VWO4 (space group Pmc21, #26) / HSE06 / net moment 0.33 μB per atom
Nb2Mo2CN2 (space group Imm2) / SevenNet-0 (machine-learned potential) / shear modulus (Hill average) 81.86 GPa / Young's modulus (Hill average) 223.4 GPa / Poisson's ratio (Hill average) 0.365 / longitudinal speed of sound in a polycrystal 6.785 km/s / transverse speed of sound in a polycrystal 3.130 km/s / elastic Debye temperature 460.3 K
W2Re3S6Se4 (space group Cm, #8), at 8 GPa / r2SCAN+D3(BJ) / volume 16.9 Å³ per atom
Ga4AlAs2Sb3 (space group Imm2, #44), -1% biaxial strain in the (100) plane / HSE06 / theoretical smallest direct gap 0.951 eV / energy relative to the unstrained cell 2.424 meV/atom / mean in-plane stress, positive in tension -1.363 GPa
NiGeOS (space group P4/nmm) / LDA (remark: doubtful: it includes the strain energy of another functional's geometry) / energy of formation -0.67 eV per atom
L12 CrPt3 (space group Pm-3m, #221), +1.5% biaxial strain in the (110) plane / PBEsol / net moment 0.67 μB per atom [experiment: unstrained CrPt3 (Cu3Au type, Pm-3m): saturation moment per atom = 0.545 μB (0 K, ordered state)]
Zr2W3TiC6 (space group P4mm), +1% biaxial strain in the (100) plane / vdW-DF / density of states within about 0.4 eV of the Fermi level 0.386 states/eV per atom
Zn8S5Se2Te (space group P3m1, #156), -0.75% biaxial strain in the (0001) plane / r2SCAN / median energy of the optical transitions 6.230 eV / energy relative to the unstrained cell 1.196 meV/atom / mean in-plane stress, positive in tension -1.089 GPa